Simulation summary

| Formula | Space group | System | Method | Remark | Volume per atom [Å³ per atom] |
|---|---|---|---|---|---|
| N2S3O | #9 | - | rVV10 | - | 18.3 |
| AlAsSiSe | P3m1 | - | r2SCAN+rVV10 | - | 24.0 |
| Pt3Mo | #194 | - | r2SCAN | - | 15.2 |
| AgCsO2 | #15 | - | MS1 | - | 25.3 |
| V2MoS6 | #148 | +2.4% uniaxial strain along [11-20] | rVV10 | - | 18.0 |
| Cu2HgSnSe2Te2 | Fmm2 | - | PBEsol | - | 26.8 |
| GaIn4P5 | #82 | - | HSE06 | - | 24.5 |
| MoCl6 | #162 | at 1.5 GPa | HSE06+D3 | - | 23.8 |
| BiSbTe2S | #10 | - | r2SCAN+D3(BJ) | - | 30.9 |
| MoPt | Pmma | - | vdW-DF3-opt1 | - | 15.1 |
| CuRh2Nb | #123 | - | OFR2 | - | 13.9 |
| CdMg3Se4 | #115 | - | PBEsol | - | 26.6 |
| Hg3SSe2 | P3m1 | - | LDA | - | 27.0 |
| Cd4Ba4SiGe3 | #107 | - | r2SCAN | - | 29.0 |
| Al4Ni3Pt | #229 | - | LAK | - | 12.8 |
| AlScGe | #11 | - | N12 | - | 17.2 |
| Al2PtNb | #123 | +0.75% uniaxial strain along [001] | r2SCAN | - | 15.5 |
| PtPdEu2Ge6 | #38 | - | MACE-MPA-0 (machine-learned potential) | - | 20.8 |
| SiC2P4 | #224 | - | LDA | - | 49.4 |
| Zn2Cd4Se2Te3S | #1 | - | PBEsol | - | 28.2 |
| NaBSiS4 | I-4 | - | PBEsol | - | 19.9 |
| SnSiP2 | #8 | - | rVV10 | doubtful: it relaxed to a cell whose proportions differ from the given one's by over 8% | 24.2 |
| AuLa2LiO2Te2 | #115 | +0.75% biaxial strain in the (001) plane | HSE06 | - | 21.8 |
| ZnMg4S3Se2 | #160 | +0.5% biaxial strain in the (0001) plane | vdW-DF-cx | - | 24.2 |